Computed values

We ran r2SCAN+rVV10 on Na2TlBiSe4 (P2/m, monoclinic) and found that its cell volume per atom is 25.7 Å³/atom.

We ran r2SCAN on SnTaO3 (C2, monoclinic) and found that its ratio of bulk to shear moduli (K/G) is 1.92, its compressional wave velocity is 4.19 km s⁻¹, its shear sound velocity is 2.32 km s⁻¹, its Debye sound velocity vD is 2.58 km s⁻¹, its Debye temperature θD is 301 K and its minimum lattice thermal conductivity is 0.75 W/m·K.